Calculated properties

| Formula | Method | Remark | lg(k_des/s⁻¹) at T = 200 °C | lg(k_des/s⁻¹) at T = 300 °C | lg(k_des/s⁻¹) at T = 400 °C |
|---|---|---|---|---|---|
| SiHF3_ads on molybdenum (110) | detailed balance with unit sticking on optB88-vdW//rev-vdW-DF2 | the same calculation in rev-vdW-DF2 missed its lab check on binding energies; some starts fell apart, so it may be short-lived | 12.5 | 12.9 | 13.1 |
| SiI3N(CH3)2 adsorbed on the Si-terminated (112) surface of tetragonal MoSi2 | detailed balance with unit sticking on r²SCAN+rVV10//rev-vdW-DF2 | the same calculation in rev-vdW-DF2 missed its lab check on binding energies | 7.1 | 9.2 | 10.6 |